Computed values

Calculations on tetrakis(dimethylamido)hafnium adsorbed on a full inhibitor layer of phenol (bound by phenol → C6H5O* + H*; 1.7 per nm²) on amorphous Si3N4, surface groups: 4.3 NH2/nm² + 4.3 NH/nm² (1.16 nm² surface unit cell) with r2SCAN+rVV10 (remark: one patch of a glass that a learned potential made; the slab has a lower form) yield a shortest distance from the molecule's N to the surface's H of 2.35 Å, a height of the precursor's Hf above the undisturbed layer's top heavy atom of -0.2 Å and a net Bader charge of the adsorbed molecule of 0.00 e.